Simulation summary

MACE-MPA-0 (machine-learned potential) predicts that CrAs$_2$ (chromium diarsenide) in P6$_3$/mmc, No. 194 (remark: doubtful: it relaxed to a cell whose proportions differ from the given one's by over 8%) has an average volume per atom of 17 Å³/atom.